Simulation summary

r2SCAN+rVV10 predicts that P-3m1 La2O2S(01-11) on F-43m CdTe(110) has a work of separation of 0.339 J/m2, a minimum interfacial distance of 2.27 Å and a dipole-induced potential shift at the interface of -1.08 eV.
r2SCAN+rVV10 gives the 1T'-MoTe2(001)/hexagonal CdS(10-10) interface (remark: this method failed a lab check: work of separation) a work of separation of 0.285 J/m2.
r2SCAN+rVV10 gives the orthorhombic PtGe2(010)/monoclinic HfO2(11-1) interface (remark: this method failed a lab check: work of separation) a work of separation of 0.907 J/m2.
r2SCAN+rVV10 gives the rock-salt KF(100)/rhombohedral RbNdS2(10-11) interface, coincidence cell 3 a work of separation of 0.236 J/m2, a minimum interfacial distance of 2.77 Å and a dipole-induced potential shift at the interface of 0.159 eV.
r2SCAN+rVV10 gives the hexagonal BeO(11-20)/cubic Mg2Sn(110) interface a work of separation of 0.354 J/m2, a minimum interfacial distance of 2.32 Å and a dipole-induced potential shift at the interface of -1.09 eV.
r2SCAN+rVV10 predicts that Pnnm InS(100) on Pa-3 SrN2O6(110) has a work of separation of 0.394 J/m2, a minimum interfacial distance of 2.31 Å and a dipole-induced potential shift at the interface of 1.11 eV.
r2SCAN+rVV10 gives the cubic MgS(100)/ferroelectric orthorhombic ZrO2(100) interface a work of separation of 1.65 J/m2, a minimum interfacial distance of 1.96 Å and a dipole-induced potential shift at the interface of -0.714 eV.
r2SCAN+rVV10 gives the B2 TbMg(100)/monoclinic CuAl(001) interface a work of separation of 3.15 J/m2, a minimum interfacial distance of 2.65 Å and a contact potential across the interface of -1.56 eV.
r2SCAN+rVV10 predicts that F-43m AlAs(110) on Fd-3m Gd2Ti2O7(110) has a work of separation of 0.553 J/m2, a minimum interfacial distance of 1.76 Å and a dipole-induced potential shift at the interface of 0.796 eV.
r2SCAN+rVV10 gives Fm-3m Li2O(111) on Fm-3m CaS(100) a work of separation of 0.451 J/m2, a minimum interfacial distance of 2.43 Å and a dipole-induced potential shift at the interface of -1.12 eV.
r2SCAN+rVV10 predicts that F-43m ZnS(111)A on Pnma ThS2(001) has a work of separation of 0.937 J/m2, a minimum interfacial distance of 2.36 Å and a dipole-induced potential shift at the interface of 0.0245 eV.
r2SCAN+rVV10 predicts that P42/mnm IrO2(110) on Fm-3m CoSi2(110) has a work of separation of 3.10 J/m2, a minimum interfacial distance of 1.77 Å and a contact potential across the interface of 0.999 eV.
r2SCAN+rVV10 gives the cubic SrF2(110)/cubic BaSnO3(100) interface, coincidence cell 4 a work of separation of 0.974 J/m2, a minimum interfacial distance of 2.13 Å and a dipole-induced potential shift at the interface of -1.05 eV.
r2SCAN+rVV10 gives Pm-3m YB6(111) on Pm-3m BaZrO3(100) (remark: this method failed a lab check: work of separation) a work of separation of 1.07 J/m2.
r2SCAN+rVV10 predicts that Fm-3m NbC(100) on Pnnm Zr2Se(100) has a work of separation of 1.47 J/m2, a minimum interfacial distance of 2.24 Å and a contact potential across the interface of -0.169 eV.
r2SCAN+rVV10 gives Pm-3m KZnF3(110) on Pm-3m BaSnO3(110), fit 2 a work of separation of 2.28 J/m2, a minimum interfacial distance of 1.91 Å and a dipole-induced potential shift at the interface of 0.316 eV.